{"formula": "In4 S3 Se5", "sg": "Cm", "xc": "r2SCAN+D3(BJ)", "volume [Å³ per atom]": 25}
{"formula": "C2 Cr1 Nb1", "sg": "P4/mmm", "xc": "BEEF-vdW", "volume [Å³ per atom]": 10}
{"formula": "Ge1 Hf1 Rh1", "sg": "P-62m", "xc": "PET-OMat-S (machine-learned potential)", "volume [Å³ per atom]": 17}
{"formula": "Li2 Se4 Sn1 Sr1", "sg": "I-42m", "xc": "GGA-PBEsol", "volume [Å³ per atom]": 25}
{"formula": "Hg1 S3 Zn2", "sg": "R3m", "xc": "SevenNet-0 (machine-learned potential)", "volume [Å³ per atom]": 22}
{"formula": "Co7 Ni2", "sg": "P-31m", "xc": "r²SCAN", "volume [Å³ per atom]": 11}
{"formula": "Cd2 Hg2 Se1 Te3", "sg": "Cm", "xc": "Stillinger-Weber (force field)", "volume [Å³ per atom]": 32}
{"formula": "As1 Cu1 Se2", "sg": "Pnma", "xc": "MACE-MPA-0+D3(BJ) (machine-learned potential)", "volume [Å³ per atom]": 22}
{"formula": "TiMnCoGe", "sg": "F-43m", "xc": "r2SCAN+rVV10", "volume [Å³ per atom]": 12}
{"formula": "Au4InSn2", "sg": "Pbam", "xc": "GGA-PBEsol", "volume [Å³ per atom]": 22}
{"formula": "C3 La4 Se3 Y2", "sg": "C2/m", "xc": "GGA-PBEsol", "volume [Å³ per atom]": 22}
{"formula": "RbKMg2BiSb", "sg": "Imm2", "xc": "PET-OMAD-S (machine-learned potential)", "volume [Å³ per atom]": 33}
{"formula": "Ag1 Ge1 Se4 Sn1", "sg": "C2", "xc": "GGA-PBEsol", "volume [Å³ per atom]": 28}
{"formula": "Ge1 La2 Si1 Zn2", "sg": "C2221", "xc": "SOGGA", "volume [Å³ per atom]": 22}
{"formula": "N4 Nb2 Ta1 V1", "sg": "P-6m2", "xc": "MACE-MPA-0 (machine-learned potential)", "volume [Å³ per atom]": 10}
{"formula": "ullmannite-type IrSbSe", "xc": "GGA-PBEsol", "volume [Å³ per atom]": 20}